Calculated properties

Formula  System  Method  Remark  Initial-state contribution to the Zn 1s binding energy shift from the average over Zn atoms in the defect-free film [eV]  Initial-state Zn 1s core-level binding energy shift relative to the same atom in the defect-free structure [eV]
non-crystalline Ga-Zn oxide of metal composition Ga:Zn = 1:5  Zn atom (bonded to 4 O; 3.61 Å from the defect) at an O vacancy (charge +2; the missing O was bonded to 4 Zn; nearest metals Zn at 1.9 Å, Zn at 2.4 Å, Zn at 2.7 Å, Zn at 2.8 Å and Ga at 3.1 Å)  r2SCAN meta-GGA  not checked against measurements; a learned potential made the glass; includes a lasting rearrangement of the glass; without the cell's charged background, about 0.2 eV higher per unit of positive charge; with the core hole its sign may differ  0.23  0.09